r²SCAN run on Ca5Pt4Au (P4/mmm) finished: nearest-neighbour Ca–Pt distance = 2.98 angstrom, nearest-neighbour Ca–Au distance = 3.14 angstrom
r²SCAN run on Zr4NiCu (I422) finished: nearest-neighbour Ni–Cu distance = 2.59 angstrom, nearest-neighbour Zr–Ni distance = 2.78 angstrom
r²SCAN run on Ba3Y2H2O5 (Imm2) finished: nearest-neighbour Y–O distance = 2.16 angstrom, nearest-neighbour Y–H distance = 2.49 angstrom, nearest-neighbour Ba–O distance = 2.68 angstrom
r²SCAN+rVV10 run on Tl3AlBr6 (Cmc21) finished: nearest-neighbour Al–Br distance = 2.29 angstrom, nearest-neighbour Tl–Br distance = 3.01 angstrom
r²SCAN+rVV10 run on Rb2LiGaBi2 (Ibam) finished: nearest-neighbour Ga–Bi distance = 2.83 angstrom, nearest-neighbour Li–Bi distance = 3.01 angstrom, nearest-neighbour Rb–Bi distance = 3.63 angstrom
r²SCAN run on K4PbF6 (R-3c) finished: nearest-neighbour Pb–F distance = 2.41 angstrom, nearest-neighbour K–F distance = 2.64 angstrom
r²SCAN run on KPt(PO4)2 (P-3) finished: nearest-neighbour P–O distance = 1.49 angstrom, nearest-neighbour Pt–O distance = 1.96 angstrom, nearest-neighbour K–O distance = 2.92 angstrom
r²SCAN+rVV10 run on C16H12N2O (P-1) finished: nearest-neighbour H–O distance = 1.00 angstrom, nearest-neighbour C–H distance = 1.08 angstrom, NN C–C separation = 1.22 angstrom, nearest-neighbour C–N distance = 1.33 angstrom
r²SCAN run on BaSrGeO4 (P21/m) finished: nearest-neighbour Ge–O distance = 1.76 angstrom, nearest-neighbour Sr–O distance = 2.49 angstrom, nearest-neighbour Ba–O distance = 2.66 angstrom
r²SCAN run on AgCuSc2O4 (P-6m2) finished: nearest-neighbour Cu–O distance = 1.82 angstrom, nearest-neighbour Ag–O distance = 2.08 angstrom, nearest-neighbour Sc–O distance = 2.11 angstrom
r²SCAN run on Cu2C5NH4SBr (Pc) finished: nearest-neighbour Cu–Br distance = 2.39 angstrom
r²SCAN run on Fe5Pd6Pt (Immm) finished: nearest-neighbour Fe–Pd distance = 2.62 angstrom, nearest-neighbour Fe–Pt distance = 2.70 angstrom
r²SCAN run on Ca12Ag6Sn (Im-3) finished: NN Ag–Ag separation = 2.72 angstrom, nearest-neighbour Ca–Ag distance = 2.95 angstrom, nearest-neighbour Ca–Sn distance = 3.60 angstrom
r²SCAN run on Rh5Ir3 (Pmm2) finished: NN Ir–Ir separation = 2.69 angstrom, nearest-neighbour Rh–Ir distance = 2.69 angstrom, NN Rh–Rh separation = 2.69 angstrom
r²SCAN+rVV10 run on C4H18B12 (C2/c) finished: nearest-neighbour C–H distance = 1.09 angstrom, nearest-neighbour H–B distance = 1.18 angstrom, NN C–C separation = 1.52 angstrom
r²SCAN run on BiCuW2O8 (P-1) finished: nearest-neighbour W–O distance = 1.77 angstrom, nearest-neighbour Cu–O distance = 1.84 angstrom, nearest-neighbour Bi–O distance = 2.35 angstrom
r²SCAN run on Mg3Al2 (Cmmm) finished: NN Al–Al separation = 2.70 angstrom, nearest-neighbour Mg–Al distance = 2.87 angstrom
r²SCAN run on Sc3Zr (Pmmn) finished: nearest-neighbour Sc–Zr distance = 3.19 angstrom, NN Sc–Sc separation = 3.21 angstrom
r²SCAN run on CeAsP4 (P21/m) finished: NN P–P separation = 2.16 angstrom, nearest-neighbour As–P distance = 2.33 angstrom, nearest-neighbour Ce–P distance = 3.05 angstrom
r²SCAN run on terbium dodecaboride (Fm-3m) finished: NN B–B separation = 1.72 angstrom, nearest-neighbour Tb–B distance = 2.79 angstrom
r²SCAN run on MnCuAu2 (I4/mmm) finished: nearest-neighbour Cu–Au distance = 2.74 angstrom, nearest-neighbour Mn–Au distance = 2.74 angstrom
r²SCAN+rVV10 run on Tl2PuSnSe4 (P2/m) finished: nearest-neighbour Pu–Se distance = 2.85 angstrom, nearest-neighbour Sn–Se distance = 2.93 angstrom, nearest-neighbour Tl–Se distance = 3.23 angstrom
r²SCAN+rVV10 run on C10H9BrO3 (P21) finished: nearest-neighbour C–H distance = 1.08 angstrom, nearest-neighbour C–O distance = 1.20 angstrom, NN C–C separation = 1.38 angstrom, nearest-neighbour C–Br distance = 1.90 angstrom
r²SCAN run on V2PtC (P63/mmc) finished: nearest-neighbour V–C distance = 2.00 angstrom, nearest-neighbour V–Pt distance = 2.72 angstrom